Calculated properties

formula; symmetry; case; theory; remark; result
CoAg; R-3m; +0.8% biaxial strain in the (0001) plane; PBEsol+DMFT; -; "maximum long-time d-shell magnetic moment in the paramagnetic phase 1.515 μB; largest instantaneous d-shell moment m_inst 1.826 μB; quasiparticle mass enhancement 1/Z 6.183"
VMg2O3; Immm, orthorhombic; uniaxially strained by -1% along [010]; PBEsol+DMFT; -; "maximum long-time d-shell magnetic moment in the paramagnetic phase 2.906 μB; largest instantaneous d-shell moment m_inst 2.982 μB"
Fe4BaO7; P6_3/m, hexagonal; uniaxially strained by +0.75% along [1-100]; PBEsol+DMFT; not the ground state; "maximum long-time d-shell magnetic moment in the paramagnetic phase 4.721 μB; largest instantaneous d-shell moment m_inst 4.747 μB"
Ni4PtCoMn4; P4/m, tetragonal; +1% isotropic strain within the (001) plane; PBEsol+DMFT; not the ground state; "maximum long-time d-shell magnetic moment in the paramagnetic phase 3.411 μB; largest instantaneous d-shell moment m_inst 3.601 μB"
SnNiCuAg; Pmmm, orthorhombic; -; PBEsol+DMFT; -; "maximum long-time d-shell magnetic moment in the paramagnetic phase 0.062 μB; largest instantaneous d-shell moment m_inst 0.935 μB; quasiparticle mass enhancement 1/Z 1.216"
CaMnPH; P63mc; -; PBEsol+DMFT; not the ground state; "maximum long-time d-shell magnetic moment in the paramagnetic phase 3.406 μB; largest instantaneous d-shell moment m_inst 3.578 μB"
CuBaSO6; P312, trigonal; -; PBEsol+DMFT; -; "maximum long-time d-shell magnetic moment in the paramagnetic phase 0.221 μB; largest instantaneous d-shell moment m_inst 0.943 μB; quasiparticle mass enhancement 1/Z 1.212"
TmMn2Ge2; I4/mmm; -3% biaxial strain in the (110) plane; PBEsol+DMFT; -; "maximum long-time d-shell magnetic moment in the paramagnetic phase 1.994 μB; largest instantaneous d-shell moment m_inst 2.645 μB"
Ni9ScMg2; R-3m, rhombohedral; -1% isotropic strain within the (0001) plane; PBEsol+DMFT; -; "maximum long-time d-shell magnetic moment in the paramagnetic phase 0.153 μB; largest instantaneous d-shell moment m_inst 0.996 μB; quasiparticle mass enhancement 1/Z 1.705"
Pd2SrBa3O6; C2, monoclinic; -; PBEsol+DMFT; -; "maximum long-time d-shell magnetic moment in the paramagnetic phase 0.031 μB; largest instantaneous d-shell moment m_inst 0.832 μB"
Mn2Cl2BrI; R3m, rhombohedral; -; PBEsol+DMFT; -; "maximum long-time d-shell magnetic moment in the paramagnetic phase 4.880 μB; largest instantaneous d-shell moment m_inst 4.892 μB"
ZnCu2Mn; P4/mmm, tetragonal; -; PBEsol+DMFT; -; "maximum long-time d-shell magnetic moment in the paramagnetic phase 3.260 μB; largest instantaneous d-shell moment m_inst 3.458 μB"